First-principles data

* Nb2In5 (P4/mbm): r2SCAN+D3(BJ) formation energy -0.14 eV atom⁻¹
* Rb3RhCl2F4 (C2/m): rev-vdW-DF2 (remark: doubtful: it includes the strain energy of another functional's geometry) formation energy -2.11 eV atom⁻¹
* Ta3VIr2Co4 (Amm2): GGA-PBEsol formation energy -0.35 eV atom⁻¹
* Sc4Pb5Ge3 (Cm): HSE formation energy -0.32 eV atom⁻¹